crystal	case	theory	remark	ΔE for filling V_O with ½F2 (q = 0 → +1, E_F = E_CBM, negative if favorable) [eV]	ΔE for filling V_O with ½F2 (q = +2 → +1, E_F = E_CBM, negative if favorable) [eV]
fluorine substituting for oxygen in amorphous InGaZnO4 with a low density of 5.24 g/cm³	O site, first shell in the undefected cell: 2 Ga at 1.86, 1.90 Å + 2 Zn at 2.03, 2.27 Å	r²SCAN	a learned potential made the glass; not checked against measurements; one site in one model	-4.57	-3.89